an O vacancy with added F near the interface of Al2O3 on As-terminated GaAs(001) (1.8 Å into the amorphous Al2O3 from interface 1, the upper As-terminated (001) face of GaAs against Al2O3) was studied in DFT-r2SCAN (remark: one site in one model; not checked against measurements), where its E_bind(F) referenced to F interstitial 5.4 Å deep in a-Al2O3, EF = EV of GaAs, positive for binding equals 1.35 eV.